Relaxed structures from a DFT study of cyclo[C(CH3)(Si)CHCHCHCH] adsorbed on Si-terminated ZrSi2(021) (axes c < a < b)

They can include metastable forms and reference structures, such as a clean host or a free molecule. Learned potentials proposed many of the starting structures, and made any amorphous part.

A slab (C6H7Si37Zr18), relaxed in rev-vdW-DF2 with the first 30 atoms held:
68
Lattice="9.9472 0 0 -3.7619 9.2084 0 0 0 27.5" pbc="T T F"
Si 2.498 0.55 6
Si 4.559 3.619 6
Si 6.621 6.689 6
Si 7.399 1.712 6.352
Si -0.487 4.781 6.352
Si 1.575 7.851 6.352
Zr 9.669 0.187 7.045
Zr 1.783 3.256 7.045
Zr 3.845 6.326 7.045
Zr 4.782 1.242 7.301
Zr 6.844 4.311 7.301
Zr -1.041 7.381 7.301
Si -0.833 2.787 7.993
Si 1.229 5.856 7.993
Si 3.291 8.926 7.993
Si 2.007 0.879 8.345
Si 4.068 3.949 8.345
Si 6.13 7.018 8.345
Si 5.917 2.707 9.291
Si -1.969 5.777 9.291
Si 0.093 8.846 9.291
Si 8.756 0.8 9.642
Si 0.871 3.869 9.642
Si 2.932 6.939 9.642
Zr 3.141 2.345 10.335
Zr 5.202 5.414 10.335
Zr -2.683 8.484 10.335
Zr 6.14 0.33 10.591
Zr 8.202 3.4 10.591
Zr 0.316 6.469 10.591
Si 0.516 1.885 11.271
Si 2.58 4.946 11.294
Si 4.636 8.022 11.272
Si 5.397 3.054 11.666
Si -2.488 6.133 11.656
Si -0.435 9.191 11.655
Si 7.204 1.844 12.637
Si -0.665 4.906 12.582
Si 1.392 7.971 12.586
Si 2.255 2.918 12.987
Si 4.335 6.043 12.966
Si -3.573 9.086 12.98
Zr 4.53 1.364 13.647
Zr 6.62 4.493 13.649
Zr -1.282 7.542 13.649
Zr -0.373 2.504 13.849
Zr 1.641 5.584 13.848
Zr 3.724 8.625 13.856
Si 1.797 0.986 14.517
Si 3.829 4.146 14.471
Si 5.947 7.178 14.514
Si -0.855 5.027 14.925
Si 1.205 8.1 14.931
Si 7.104 1.947 15.017
Si 5.245 3.047 15.829
H 5.388 5.565 17.615
C 5.282 3.295 17.775
C 5.918 4.637 17.83
H 3.167 3.8 17.92
C 7.243 4.494 18.146
H 6.259 1.291 18.243
H 3.521 2.076 18.182
C 6.381 2.37 18.154
H -1.974 5.3 18.212
C 7.529 3.093 18.343
C 3.888 3.097 18.364
H 8.511 2.681 18.577
H 3.918 3.27 19.451

A slab (C6H7Si37Zr18), relaxed in rev-vdW-DF2 with the first 30 atoms held:
68
Lattice="9.9472 0 0 -3.7619 9.2084 0 0 0 27.5" pbc="T T F"
Si 2.498 0.55 6
Si 4.559 3.619 6
Si 6.621 6.689 6
Si 7.399 1.712 6.352
Si -0.487 4.781 6.352
Si 1.575 7.851 6.352
Zr 9.669 0.187 7.045
Zr 1.783 3.256 7.045
Zr 3.845 6.326 7.045
Zr 4.782 1.242 7.301
Zr 6.844 4.311 7.301
Zr -1.041 7.381 7.301
Si -0.833 2.787 7.993
Si 1.229 5.856 7.993
Si 3.291 8.926 7.993
Si 2.007 0.879 8.345
Si 4.068 3.949 8.345
Si 6.13 7.018 8.345
Si 5.917 2.707 9.291
Si -1.969 5.777 9.291
Si 0.093 8.846 9.291
Si 8.756 0.8 9.642
Si 0.871 3.869 9.642
Si 2.932 6.939 9.642
Zr 3.141 2.345 10.335
Zr 5.202 5.414 10.335
Zr -2.683 8.484 10.335
Zr 6.14 0.33 10.591
Zr 8.202 3.4 10.591
Zr 0.316 6.469 10.591
Si 0.51 1.889 11.266
Si 2.569 4.955 11.287
Si 4.624 8.022 11.268
Si -2.463 6.104 11.649
Si 5.407 3.048 11.668
Si -0.397 9.184 11.652
Si 7.245 1.811 12.604
Si -0.655 4.879 12.611
Si 1.421 7.97 12.613
Si -3.554 9.071 12.833
Si 2.262 2.962 13.043
Si 4.29 5.993 13.04
Zr -1.257 7.525 13.622
Zr 4.574 1.395 13.666
Zr 6.621 4.453 13.651
Zr -0.4 2.43 13.841
Zr 1.664 5.559 13.878
Zr 3.788 8.656 13.863
Si 6.053 7.109 14.431
Si 1.893 0.923 14.467
Si 3.886 4.067 14.571
Si 6.976 2.016 14.95
Si -0.85 5.011 14.954
Si 1.216 8.089 14.953
Si 9.854 0.034 15.516
H 7.301 0.154 17.36
C 9.563 0.016 17.508
H 3.567 6.694 17.538
C 4.415 8.725 17.471
H -0.659 2.17 17.638
C 4.434 7.351 17.595
C 5.792 6.919 17.768
C 6.615 8.025 17.758
H 1.019 1.634 17.895
H 6.116 5.883 17.856
H -2.247 8.036 17.856
C -0.035 1.378 18.082
H -0.203 1.381 19.17

A slab (C6H7Si37Zr18), relaxed in rev-vdW-DF2 with the first 30 atoms held:
68
Lattice="9.9472 0 0 -3.7619 9.2084 0 0 0 27.5" pbc="T T F"
Si 2.498 0.55 6
Si 4.559 3.619 6
Si 6.621 6.689 6
Si 7.399 1.712 6.352
Si -0.487 4.781 6.352
Si 1.575 7.851 6.352
Zr 9.669 0.187 7.045
Zr 1.783 3.256 7.045
Zr 3.845 6.326 7.045
Zr 4.782 1.242 7.301
Zr 6.844 4.311 7.301
Zr -1.041 7.381 7.301
Si -0.833 2.787 7.993
Si 1.229 5.856 7.993
Si 3.291 8.926 7.993
Si 2.007 0.879 8.345
Si 4.068 3.949 8.345
Si 6.13 7.018 8.345
Si 5.917 2.707 9.291
Si -1.969 5.777 9.291
Si 0.093 8.846 9.291
Si 8.756 0.8 9.642
Si 0.871 3.869 9.642
Si 2.932 6.939 9.642
Zr 3.141 2.345 10.335
Zr 5.202 5.414 10.335
Zr -2.683 8.484 10.335
Zr 6.14 0.33 10.591
Zr 8.202 3.4 10.591
Zr 0.316 6.469 10.591
Si 0.507 1.886 11.287
Si 2.566 4.955 11.269
Si 4.631 8.029 11.269
Si 5.42 3.037 11.65
Si -2.462 6.112 11.651
Si -0.418 9.189 11.666
Si 7.227 1.813 12.615
Si -0.646 4.901 12.615
Si 1.42 7.955 12.593
Si 4.332 5.999 12.836
Si 2.227 2.932 13.035
Si -3.573 9.106 13.036
Zr 6.624 4.459 13.627
Zr 4.556 1.387 13.656
Zr -1.261 7.535 13.657
Zr -0.398 2.494 13.88
Zr 1.719 5.599 13.863
Zr 3.713 8.568 13.861
Si 3.981 4.044 14.449
Si 6.008 7.063 14.455
Si 1.82 1.005 14.561
Si 1.127 8.151 14.939
Si 7.031 1.946 14.956
Si -0.845 5.031 14.956
Si 4.022 6.202 15.53
C 3.936 6.236 17.513
H 2.292 4.666 17.618
C 2.56 5.72 17.686
C 3.802 7.693 17.723
H 4.637 8.392 17.688
H 5.128 4.428 17.755
H 6.077 5.933 17.782
C 1.711 6.775 17.911
C 2.479 7.996 17.935
H 0.63 6.71 18.025
C 5.125 5.476 18.09
H 2.064 8.994 18.072
H 5.076 5.487 19.191

A slab (C6H7Si37Zr18), relaxed in rev-vdW-DF2 with the first 30 atoms held:
68
Lattice="9.9472 0 0 -3.7619 9.2084 0 0 0 27.5" pbc="T T F"
Si 2.498 0.55 6
Si 4.559 3.619 6
Si 6.621 6.689 6
Si 7.399 1.712 6.352
Si -0.487 4.781 6.352
Si 1.575 7.851 6.352
Zr 9.669 0.187 7.045
Zr 1.783 3.256 7.045
Zr 3.845 6.326 7.045
Zr 4.782 1.242 7.301
Zr 6.844 4.311 7.301
Zr -1.041 7.381 7.301
Si -0.833 2.787 7.993
Si 1.229 5.856 7.993
Si 3.291 8.926 7.993
Si 2.007 0.879 8.345
Si 4.068 3.949 8.345
Si 6.13 7.018 8.345
Si 5.917 2.707 9.291
Si -1.969 5.777 9.291
Si 0.093 8.846 9.291
Si 8.756 0.8 9.642
Si 0.871 3.869 9.642
Si 2.932 6.939 9.642
Zr 3.141 2.345 10.335
Zr 5.202 5.414 10.335
Zr -2.683 8.484 10.335
Zr 6.14 0.33 10.591
Zr 8.202 3.4 10.591
Zr 0.316 6.469 10.591
Si 0.512 1.883 11.272
Si 2.582 4.949 11.294
Si 4.636 8.018 11.271
Si 5.399 3.057 11.666
Si -2.487 6.135 11.655
Si -0.433 9.193 11.656
Si 7.203 1.842 12.637
Si -0.666 4.906 12.586
Si 1.392 7.969 12.582
Si 2.232 2.91 12.966
Si 4.337 6.017 12.987
Si -3.576 9.08 12.981
Zr 4.531 1.382 13.65
Zr 6.636 4.499 13.645
Zr -1.281 7.543 13.649
Zr 1.637 5.577 13.848
Zr 3.727 8.607 13.85
Zr -0.389 2.499 13.855
Si 1.79 0.988 14.515
Si 3.796 4.096 14.472
Si 5.952 7.171 14.517
Si -0.857 5.029 14.931
Si 1.209 8.098 14.926
Si 7.072 1.898 15.017
Si 5.353 3.205 15.83
H 3.121 2.083 17.649
C 5.155 3.099 17.779
C 4.185 1.976 17.856
H 3.841 4.831 17.91
C 4.854 0.826 18.18
C 6.449 2.472 18.155
H 7.387 3.02 18.227
H 5.562 5.208 18.151
H 0.651 9.041 18.261
C 6.253 1.131 18.361
C 4.779 4.462 18.351
H 7.028 0.403 18.596
H 4.643 4.382 19.441

A slab (C6H7Si37Zr18), relaxed in rev-vdW-DF2 with the first 30 atoms held:
68
Lattice="9.9472 0 0 -3.7619 9.2084 0 0 0 27.5" pbc="T T F"
Si 2.498 0.55 6
Si 4.559 3.619 6
Si 6.621 6.689 6
Si 7.399 1.712 6.352
Si -0.487 4.781 6.352
Si 1.575 7.851 6.352
Zr 9.669 0.187 7.045
Zr 1.783 3.256 7.045
Zr 3.845 6.326 7.045
Zr 4.782 1.242 7.301
Zr 6.844 4.311 7.301
Zr -1.041 7.381 7.301
Si -0.833 2.787 7.993
Si 1.229 5.856 7.993
Si 3.291 8.926 7.993
Si 2.007 0.879 8.345
Si 4.068 3.949 8.345
Si 6.13 7.018 8.345
Si 5.917 2.707 9.291
Si -1.969 5.777 9.291
Si 0.093 8.846 9.291
Si 8.756 0.8 9.642
Si 0.871 3.869 9.642
Si 2.932 6.939 9.642
Zr 3.141 2.345 10.335
Zr 5.202 5.414 10.335
Zr -2.683 8.484 10.335
Zr 6.14 0.33 10.591
Zr 8.202 3.4 10.591
Zr 0.316 6.469 10.591
Si 0.516 1.885 11.27
Si 2.58 4.947 11.294
Si 4.636 8.022 11.272
Si 5.396 3.054 11.667
Si -2.488 6.133 11.655
Si -0.435 9.192 11.656
Si 7.205 1.844 12.637
Si -0.666 4.906 12.583
Si 1.392 7.971 12.586
Si 2.255 2.918 12.986
Si 4.335 6.043 12.966
Si -3.573 9.086 12.98
Zr 4.531 1.364 13.648
Zr 6.619 4.493 13.648
Zr -1.282 7.542 13.648
Zr -0.372 2.505 13.849
Zr 1.641 5.584 13.848
Zr 3.724 8.625 13.857
Si 1.797 0.986 14.517
Si 3.827 4.145 14.47
Si 5.948 7.179 14.514
Si -0.856 5.027 14.926
Si 1.206 8.099 14.931
Si 7.105 1.952 15.017
Si 5.249 3.054 15.83
H 5.241 5.586 17.584
C 5.296 3.317 17.774
C 5.837 4.701 17.804
H 3.154 3.675 17.944
C 7.173 4.656 18.103
H -2.102 5.512 18.148
H 3.63 1.984 18.222
C 6.463 2.477 18.15
H 6.418 1.394 18.258
C 7.559 3.282 18.316
C 3.928 3.03 18.386
H 8.57 2.943 18.543
H 3.96 3.218 19.47
